Simulation summary

compound	symmetry	case	method	remark	result
zinc-blende ZnS	F-43m, #216	Ag(Zn)-Na(Zn), in its lowest form at each charge	HSE	the pair may not be bound; not checked against measurements	thermodynamic transition level ε(-1/-2) relative to the valence band maximum at a hydrostatic volumetric strain of -1.5% 1.288 eV; thermodynamic transition level ε(-1/-2) relative to the valence band maximum at a hydrostatic volumetric strain of +1.5% 1.266 eV; ε(-1/-2) − E_VBM at -2% (001) biaxial strain, lowest-energy orientation 1.264 eV; ε(-1/-2) − E_VBM at +2% (001) biaxial strain, lowest-energy orientation 1.199 eV; ε(-1/-2) − E_VBM for the lowest-energy orientation under [110] uniaxial stress at -1% strain 1.263 eV; ε(-1/-2) − E_VBM for the lowest-energy orientation under [110] uniaxial stress at +1% strain 1.260 eV
tetragonal (P42/nmc) ZrO2 with Sc on 3.12% of the cation sites and Cl on 1.56% of the anion sites	-	stress-free, one quasi-random Zr31ScO63Cl cell	r²SCAN+rVV10	this method missed its lab check	total energy relative to the ferroelectric orthorhombic phase (Pca21) 39.2 meV per formula unit
the aqueous cleavage of the Si-N bond of Si(NH2)2(OH)-NHSiH3 (a cluster model of silicon nitride) by water	-	4 further explicit waters, in pure water, associative path	PBE0-D3(BJ)/SMD//B3LYP-D4	this method missed its lab check; ωB97M-V's Si-N barriers are far below those from measured etch rates	effective activation Gibbs energy at 25 °C (maximum rise above the lowest preceding minimum, reactants included) 54.5 kJ/mol; log10 of the pseudo-first-order Eyring rate constant per bond in s⁻¹ at 25 °C in pure water 3.3
amorphous ternary oxide containing indium and zinc in a mole ratio of 5 to 1	-	In atom (bonded to 5 O; 3.64 Å from the defect) at an O vacancy (charge +2; the missing O was bonded to 4 In; nearest metals In at 2.4 Å, In at 2.4 Å, In at 2.6 Å, In at 2.7 Å and In at 3.6 Å)	LAK on r²SCAN geometries	such values missed their lab check, which had only other elements; a learned potential made the glass	C_Q (e²qQ/h) of ¹¹⁵In -321 MHz
amorphous SiC:H with a hydrogen content of 42 at.% (simulation cell Si40C44H60)	-	reaction Si-H + HBr → Si-Br + H2 of one molecule with one Si-H bond, at one 1.48 Å bond picked as typical, with the attacked Si bonded to 1 H, 1 C and 2 Si, and the leaving H to 1 Si, at the transition state	r²SCAN+rVV10	the glass is a bond-switching model; the highest of 2 saddles; a higher saddle may lie on the way	partial charge of the attacked silicon from Bader analysis 0.56 e; Bader effective charge of the departing H atom 0.05 e; Bader effective charge of the Br atom originating from the molecule -0.57 e; partial charge (Bader) on the transferred H -0.09 e
Zr-doped MgZnO2 (Pmc2₁) with 3.12% of the Mg sites replaced by Zr (6.6×10²⁰ cm⁻³)	-	ordered alloy, periodic array of neutral dopants, at the undoped r2SCAN lattice, no spin-orbit coupling	r²SCAN	not checked against measurements	free electrons per dopant 2
the reaction Al(N(CH3)2)(acac)* → Al(acac)* + N(CH3)2* on Al/Cu-terminated θ-CuAl2(101)	-	acac: acetylacetonate	rev-vdW-DF2	this method puts whole depositions too far uphill	surface reaction energy ΔE, each adsorbate in its own cell 0.56 eV
Ar segregant at the N-terminated Cu(111)/TiN(111) coincidence interface	-	one solute atom per 0.66 nm², matched at 4:3 surface cells, rotated by 30°, TiN strained by -2.4% and -2.4%	RPBE	the same calculation in r2SCAN missed its lab check; an idealized interface, with no sites tried inside the TiN	Rice-Wang strengthening energy per solute atom (positive = strengthening, negative = embrittling), solute remaining on the TiN surface -4.89 eV
interstitial O near the interface of amorphous Al2O3 on bixbyite In2O3(001)	-	0.0 Å into the amorphous Al2O3 from interface 2, bonded to 2 Al + 1 O at charge +2, bonded to 4 In at charge -2	HISS	one site in one model; not converged with the cell's size; the same calculation in HSE06 missed its lab check	disproportionation energy U_eff for 2 D^q → D^(q+1) + D^(q−1), q = +1 -0.72 eV
monoclinic zirconium dioxide	-	Ir(Zr) center, charge +2, spin 3/2, about C1 symmetry, nucleus: Ir with 6 O at 1.87 to 2.01 Å, part of the defect and with the most spin	HSE	-	net spin within the atom's Voronoi cell 1.633 electrons; spin-up minus spin-down s occupation in the atom's PAW sphere 0.092 electrons; spin-up minus spin-down p occupation in the atom's PAW sphere 0.011 electrons; atomic d spin population ρ_d (PAW sphere) 1.640 electrons; f-orbital spin population in the atom's PAW sphere 0.001 electrons
Mg at the Σ13 (510)[001] symmetric tilt grain boundary in bcc Mo	-	substituting for Mo, 1.32 solute atoms per nm²	r²SCAN + Landauer transport	this method missed its lab check on pure metals' clean boundaries; may not be converged	RA_doped − RA_clean 0.222 fΩ m²; ASR (area-specific resistance) 0.810 fΩ m²; mean reflection coefficient for electrons 50.0 %; ballistic Landauer conductance per unit area 0.6172 ×10¹⁵ S/m²
2H-MoTe2 (P63/mmc) with F on 1% of the Te sites (2.6×10²⁰ cm⁻³)	-	bulk layered crystal, periodic array of neutral dopants, at the undoped r2SCAN+rVV10 lattice, site symmetry m, no spin-orbit coupling	TASK on r²SCAN+rVV10 geometries	not checked against measurements; another form is close in energy, and other methods may prefer it	energy of the conduction valley at K relative to the band edge in the undoped host 0.026 eV; change on doping in the energy of the conduction valley at K relative to the band edge -0.028 eV; E_VBM − E_v(K) in the undoped host 0.040 eV; variation with doping of the valence-band valley depth at K below the VB maximum 0.008 eV
ferromagnetic Ni(100) slab with one Br-for-Ni substitution 1.7 Å below the surface	-	Br relaxes off the site	rev-vdW-DF2	this method missed its lab check on pure metals; metastable, as the impurity lies over 1 eV lower away from the site	substitutional defect formation energy E_f (Br source: gaseous HBr − ½ H2, Ni sink: ferromagnetic solid Ni) 2.53 eV; segregation energy ΔE_seg referenced to a like site 5.2 Å beneath the surface (negative values favour this site) -0.03 eV
Ga vacancy plus 2 H near the interface of Al2O3 on GaN(0001)	-	3.4 Å into the GaN from interface 1, the Ga face, (0001), of GaN against Al2O3	HISS	one site in one model; the defect moves or rebonds away from this site; includes a wider rearrangement of the stack; not checked against measurements	ΔE(passivation) with H2 molecules as the source or sink of atoms, for ε_F at midgap in GaN (negative values exothermic) -5.05 eV
amorphous In-Ga-Zn oxide (In:Ga:Zn = 3:1:1)	-	O atom (bonded to 3 In and 1 Ga; 3.21 Å from the defect) at an O vacancy (charge 0; the missing O was bonded to 4 In; nearest metals In at 1.8 Å, In at 2.1 Å, In at 2.4 Å, In at 2.6 Å and In at 3.8 Å)	r²SCAN	such values missed their lab check; a learned potential made the glass; the sign means little, as η is near 1	C_Q (e²qQ/h) of ¹⁷O -1.66 MHz; electric-field-gradient (EFG) asymmetry η 0.99
gas-phase protolysis Cu(P(CH3)3)(acac) + HCOOH → Cu(P(CH3)3)(HCOO) + Hacac	-	Hacac: acetylacetone (enol), acac: acetylacetonate	PBE0-D3(BJ)//ωB97X-D3(BJ)	the same calculation in ωB97M-V missed its lab check on transition metals' reaction enthalpies	reaction enthalpy ΔH_r (298 K) 5.7 kJ/mol